DFT results

When W2NiC2 in Fmm2 is calculated with r²SCAN (remark: the magnetic order is undecided), the maximum on-site magnetic moment is 0.70 μB, the net magnetization is 0.07 T, the unsigned degree of spin polarisation at EF is 16 % and the energy of the lowest non-ferromagnetic order relative to the ferromagnetic state is 0.0 meV per magnetic atom.